Q: What does r²SCAN on HSE06 geometries give for a complex of a substitutional Zn impurity at the Ga site and a substitutional Mn impurity at the Ga site in GaN (charge 0, spin 3/2, about Cs symmetry, nucleus: Ga with 4 N at 1.91 to 2.00 Å, 3.2 Å from the atom with the most spin, mean of 2 alike)?
A: The ⁶⁹Ga quadrupole coupling constant is 16.0 MHz and the N↑ − N↓ in the atom's Voronoi cell is 0.012 electrons.